crystal; symmetry; theory; remark; theoretical bandgap energy [eV]; experiment
intermetallic CaSn; Cmcm, orthorhombic; HSE06 hybrid DFT; -; 0.0; -
TlCu2Te2 (thallium copper telluride); I4/mmm, tetragonal; HSEsol; -; 0.0; -
WO3; P4/nmm; r2SCAN meta-GGA; -; 0.9; WO3 (γ, monoclinic I): band gap = 2.6 eV (298 K)
GaCrReO6 (gallium chromium rhenium oxide); P42nm, tetragonal; r2SCAN+rVV10; -; 0.9; -
KNa2Be3Sb3; P3m1; HSEsol; -; 1.1; -
Mg2HfSe4 (magnesium hafnium selenide); Cmmm, orthorhombic; r2SCAN meta-GGA; -; 1.4; -
PbPt2O4 (lead platinum oxide); P-1, triclinic; r2SCAN meta-GGA; -; 0.0; -
TiRuOsSi (titanium ruthenium osmium silicide); F-43m, cubic; HSE06 hybrid DFT; -; 0.7; -
tetragonal LiYO2; I41/amd; r2SCAN+rVV10; -; 5.1; -
TlGeBr3; Pna21, orthorhombic; r2SCAN+rVV10; -; 2.2; -
Sm6O8(O2); C2/m, monoclinic; HSE06 hybrid DFT; 4f levels left out; 5.2; -
TlTaSe3; Cmc21; HSE06 hybrid DFT; -; 0.0; -
LuBiWO6 (lutetium bismuth tungsten oxide); Pc, monoclinic; HSE06 hybrid DFT; -; 3.9; -
Li8Sb2O8(O2); P-1, triclinic; HSE06 hybrid DFT; -; 4.2; -
Cs2LaNpO6 (cesium lanthanum neptunium oxide); Fm-3m, cubic; HSE06 hybrid DFT; -; 3.0; -
Th6PdGe2; I4/mcm; r2SCAN meta-GGA; -; 0.0; -
V3AsTe3; P63/m; r2SCAN meta-GGA; -; 0.3; -
SrAlH3 (strontium aluminum hydride); P21/m, monoclinic; HSE06 hybrid DFT; -; 1.4; -
BaO2; P63/mmc; HSE06 hybrid DFT; -; 3.5; -
Na6TaNbSe8 (sodium tantalum niobium selenide); P-4, tetragonal; HSE06 hybrid DFT; -; 2.3; -
CsSbBr6; F-43m, cubic; r2SCAN meta-GGA; -; 0.8; -
TlY2Cl7 (thallium yttrium chloride); Cm, monoclinic; HSE06 hybrid DFT; -; 5.3; -
NbCoSi (niobium cobalt silicide); Pnma, orthorhombic; r2SCAN meta-GGA; -; 0.0; -
NaHfON; R-3m, rhombohedral; HSE06 hybrid DFT; -; 4.8; -
LiSrSb (lithium strontium antimonide); P63/mmc, hexagonal; HSE06 hybrid DFT; -; 1.4; -
AgMg2AlS4 (silver magnesium aluminum sulfide); Pmn21, orthorhombic; HSE06 hybrid DFT; -; 3.8; -
Co2(SO4)(OH)4·H2O; C2/c; r2SCAN+rVV10; -; 2.0; -
ReAlSi (rhenium aluminum silicide); P4/nmm, tetragonal; r2SCAN meta-GGA; -; 0.6; -
intermetallic Na2TlBi; Fm-3m, cubic; HSE06 with spin-orbit coupling; -; 0.0; -
VW3; Fm-3m; r2SCAN meta-GGA; -; 0.0; -
half-Heusler LiMgBi; -; HSE06 hybrid DFT; -; 1.1; band gap = 0.4 eV (antifluorite type)
TlAgS (thallium silver sulfide); P21/m, monoclinic; HSE06 hybrid DFT; -; 1.0; -